Calculated properties

HfTi2SiO8 (space group P2/m, monoclinic), V_O (q = 0) defect (next to 2 Hf and 1 Ti), 48-atom supercell, referenced to the pure elements; r²SCAN (remark: doubtful); formation energy E_f: 6.22 eV
CuMn2Se4 (space group Fd-3m, cubic), Mn_Cu (q = 0) defect, 28-atom supercell, referenced to the pure elements; r²SCAN; formation energy E_f: -0.91 eV
Ca3CrN3 (space group Cmcm), neutral N vacancy (site 2 of 2), 28-atom cell, from the pure elements; MACE-MPA-0 (machine-learned potential); formation energy E_f: 2.98 eV
ordered Mg0.5Zn0.5O (space group P2/m, monoclinic), V_O (q = 0) defect (next to 1 Mg and 5 Zn), 32-atom supercell, referenced to the pure elements; HSE (remark: doubtful: it includes the strain energy of another functional's geometry); formation energy E_f: 4.76 eV
Mn4GeS8 (space group R-3m, rhombohedral), Ge_i (q = 0) defect, 26-atom supercell, referenced to the pure elements; GGA-PBEsol; formation energy E_f: 0.78 eV
SrCuInSe3 (space group P21/m), neutral In vacancy, 24-atom cell, from the pure elements; r2SCAN+D3(BJ); formation energy E_f: 3.51 eV
Hf4SSe6Te (space group P3m1), neutral Hf vacancy (site 2 of 4), 36-atom cell, from the pure elements; MS-PBEl (remark: doubtful: it includes the strain energy of another functional's geometry); formation energy E_f: 7.43 eV
Ti2InGa (space group P4/mmm), neutral O interstitial, 32-atom cell, from the pure elements; MACE-MPA-0 (machine-learned potential); formation energy E_f: -3.67 eV
Zr4Nb2C3N3 (space group C2/m), neutral Nb vacancy, 36-atom cell, from the pure elements; r2SCAN+rVV10 (remark: doubtful: it includes the strain energy of another functional's geometry); formation energy E_f: 4.07 eV
GdCo3Ga2 (space group P6/mmm, hexagonal), V_Gd (q = 0) defect (6-fold site), 36-atom supercell, referenced to the pure elements; GGA-PBEsol; formation energy E_f: 4.19 eV
ScIr2In (space group Fm-3m, cubic), Sc_In (q = 0) defect, 32-atom supercell, referenced to the pure elements; GGA-PBEsol; formation energy E_f: -1.57 eV
LaScNiS3 (space group P21/m), neutral Ni vacancy, 24-atom cell, from the pure elements; mBEEF (remark: doubtful: it includes the strain energy of another functional's geometry); formation energy E_f: -0.38 eV
CdZn2O3 (space group Pm, monoclinic), V_Cd (q = 0) defect (site 1 of 2), 24-atom supercell, referenced to the pure elements; DFT-LDA (remark: doubtful: it includes the strain energy of another functional's geometry); formation energy E_f: 4.98 eV
ordered W0.75Mo0.25 (space group C2/m, monoclinic), V_Mo (q = 0) defect, 32-atom supercell, Mo-rich conditions; r²SCAN; formation energy E_f: 3.42 eV
TiPtAl (space group P63/mmc, hexagonal), V_Pt (q = 0) defect, 36-atom supercell, referenced to the pure elements; r²SCAN; formation energy E_f: 3.27 eV
La4Pt (space group I4/m, tetragonal), V_Pt (q = 0) defect, 25-atom supercell, Pt-rich conditions; GGA-PBEsol; formation energy E_f: 2.41 eV